Simulation summary

initially bare Rh(111), after adsorbing 12.1 I per nm² (0.75 nm² cell) was studied in r2SCAN+rVV10 (remark: a rebuilt layer, which a real surface needn't reach; from a provisional projection; r2SCAN+rVV10's magnetism here may be an artefact), where its mean I-Rh ICOHP for added I bonded to 1 Rh equals -2.36 eV and its ICOBI_avg (I–Rh) for added I with 1 I–Rh bonds equals 0.55.